Formula  Space group  Case  Functional  Volume per atom [Å³ per atom]
Y4Au3Li  #123  -2.4% biaxial strain in the (001) plane  vdW-DF-C09  22.0
Ba2AuO4  #139  -  DFT-LDA  15.5
MgHg3S3Se  #160  -  GAM  27.8
CoNi2Ga3  #123  at 4 GPa  GGA-PBEsol  11.5
Rh2In3  #164  at 4 GPa  r2SCAN meta-GGA  18.6
V3Ag2  I4/mmm  -  PET-OMat-S (machine-learned potential)  15.3
TiTaNbIr  #216  -1.5% biaxial strain in the (001) plane  HSE06 hybrid DFT  15.7
AgCuZnGeTe4  I-4  -  r2SCAN meta-GGA  28.9